Calculated properties

We ran r2SCAN on CaPt2B2C [I4/mmm] and found that its E_f is -0.61 eV atom⁻¹.
We ran r2SCAN on monoclinic cobalt metaborate [C2/c, #15] (remark: not the ground state) and found that its average volume per atom is 7.7 Å3/atom.
We ran PET-MAD-S 1.6 (machine-learned potential) on Mo6B2Ge [P312] and found that its G_Hill is 78.27 GPa, its isotropic Young's modulus in the Voigt–Reuss–Hill (VRH) scheme is 210.7 GPa, its highest Γ-point phonon frequency of the simulation cell is 732.7 cm⁻¹, its ΔE_mix vs. P-31m Mo2Ge and P-31m Mo2B is 166.1 meV per atom, its Poisson's ratio (Voigt–Reuss–Hill average) is 0.346 and its longitudinal wave velocity of the polycrystalline aggregate is 6.273 km/s.
We ran PBEsol on tetragonal Hf3SnO8 [I-42m, #121] (+3.6% biaxial (001) strain at constant perpendicular cell length) and found that its frequency of the lowest Γ-point optical mode (negative values denote imaginary frequencies) is 24.72 cm⁻¹, its mean clamped-ion dielectric constant is 5.264, its orientationally averaged refractive index in the long-wavelength limit is 2.294 and its birefringence Δn (n_e − n_o) is -0.149.